DFT results

CsHgBSe$_3$ (Cmcm)
functional: HSEsol
calculated smallest direct band-gap energy E$_g$,dir: 2.08 eV
calculated band gap with SOC: 1.91 eV
mass per unit volume: 4.69 g/cm³
energy relative to the most stable decomposition products: 96 meV atom⁻¹

LiGdTi$_2$O$_6$ (Cmc2$_1$)
functional: HSE
calculated smallest direct band-gap energy E$_g$,dir: 4.42 eV
calculated band gap with SOC: 4.24 eV

Sn$_3$W$_4$S$_{14}$ (P312), nonmagnetic calculation
functional: HSE06+D3
calculated smallest direct band-gap energy E$_g$,dir: 1.57 eV
mass per unit volume: 6.14 g/cm³

RbK2CoV2O8 (C2/m)
functional: HSE
calculated smallest direct band-gap energy E$_g$,dir: 2.63 eV
calculated band gap with SOC: 2.58 eV